gas-phase ion-pair formation e⁻ + InMe3(CO) → InMe3⁻ + CO⁺ + e⁻ by B2GP-PLYP-D3(BJ)//ωB97X-D3(BJ) (remark: not checked against measurements) → thermochemical threshold at 0 K 14.02 eV
gas-phase ion-pair formation e⁻ + c-C4F7 → C4F6⁺ (SMILES FC1(F)[C]C(F)(F)C1(F)F) (rearranged) + F⁻ + e⁻, parent molecule: heptafluorocyclobutyl radical by r2SCAN-D4//ωB97X-D3(BJ) (remark: not checked against measurements) → thermochemical threshold at 0 K 8.57 eV